Simulation summary

When Be on W's site in amorphous WSi2 (mean over sites) is calculated with r2SCAN (remark: not checked against measurements; a learned potential made the glass; sites were chosen for an easy hop of the host's atom), the barrier to hop into a neighbouring W vacancy is 0.72 eV.